DFT results

crystal, symmetry, case, method, remark, E_vac − E_VBM [eV]
SnGeSe2, Pmc21, "isolated sheet, 1L", DFT-PBEsol, doubtful, 4.8
BiSbSeTe2, P2/m, "sheet, 1 layer", optB88-vdW, -, 5.4
K5Cl3Br2(11-20), R-3m, 9.0 Å thick film, AM05, -, 5.4
GaAl2Sb3, P3m1, "(11-20) surface, 6.6 Å film", DFT-PBE, -, 4.8